First-principles data

Task: estimate the r²SCAN+D3(BJ) result for montroydite (HgO) (Pnma) (-1.6% uniaxial strain along [010]).
Answer: longest distance from O to its first shell of neighbours 2.067 Å and mean transverse strain 0.356 %

Task: estimate the hybrid DFT (HSE06) result for post-perovskite magnesium metasilicate (at 4.5 GPa).
Answer: longest distance from O to its first shell of neighbours 1.793 Å and change in volume -1.896 %